DFT results

Crystal  Space group  Method  Remark  Result
Hf1 Ni4 Sb4 Zr2  I-42m  r2SCAN with spin–orbit coupling  The undoped crystal's own electrons and holes change the coefficient by 10 μV/K or more up to 10¹⁸ per cm³ at 600 K and up to 10¹⁹ at 900 K, and the second set's often at heavier doping and lower temperature too. Those values, of which some even have their sign reversed, hang on the gap, and on giving electrons and holes the same relaxation time. HSE06 gives these bands a gap of 0.82 eV  Seebeck coefficient at zero doping and 600 K with 1/τ(E) ∝ DOS(E) -377 μV/K; Seebeck coefficient at zero doping and 900 K with 1/τ(E) ∝ DOS(E) -334 μV/K
tantalum diantimonide  C2/m  HSE06 with spin–orbit coupling  -  Seebeck coefficient at zero doping and 300 K with 1/τ(E) ∝ DOS(E) -26 μV/K; Seebeck coefficient at zero doping and 600 K with 1/τ(E) ∝ DOS(E) -34 μV/K; Seebeck coefficient at zero doping and 900 K with 1/τ(E) ∝ DOS(E) -28 μV/K